B3LYP gives Co_{Al} (next to 3 C) in rhombohedral Al6C3N2 [R-3m, no. 166] (1 of 18 replaced) a theoretical gap between filled and empty levels of 0.000 eV and a largest spin moment on one atom of 1.532 μB.

r2SCANh predicts that neutral V_{H} in trigonal BaMgBiH [P3m1, no. 156] (simulation box of 32 atoms) has a theoretical gap between filled and empty levels of 0.972 eV, a net spin moment of the cell of 1 μB and a largest spin moment on one atom of 0.119 μB.

GGA-PBEsol gives Cl_{O} in triclinic GaPOS3 [P1, no. 1] (25% Cl-doped) a theoretical gap between filled and empty levels of 0.152 eV.

r2SCANh gives Si_{As} (site 3 of 3) in orthorhombic In6AlPAs6 [Imm2, no. 44] (1 of 12 replaced) a theoretical gap between filled and empty levels of 0.000 eV.